We ran r2SCAN on a Ga atom (bonded to 5 O; 3.67 Å from the defect) at an O vacancy holding one H (charge -1; as H on metal; the missing O was bonded to 1 Ga and 3 Zn; nearest metals Zn at 2.0 Å, Ga at 2.2 Å, Zn at 2.5 Å, Zn at 2.5 Å and Zn at 2.7 Å) in amorphous InGaZnO4 of low density (5.53 g/cm³) (remark: not checked against measurements; a learned potential made the glass; it may ionize in a larger cell; metals trap two of the electrons, and in HSE06 such forms are almost never as stable as charge +1; without the cell's charged background, about 0.2 eV higher per unit of positive charge; with the core hole its sign may differ) and found that its initial-state Ga 1s core-level binding energy shift relative to the Ga average in the defect-free film is -0.51 eV and its initial-state ΔBE(Ga 1s) vs. the same atom without the defect is -0.15 eV.